MgYAu2 (space group No. 123) / r2SCAN meta-GGA / longitudinal speed of sound in a polycrystal: 3.538 km/s / transverse speed of sound in a polycrystal: 1.762 km/s / elastic Debye temperature: 215.5 K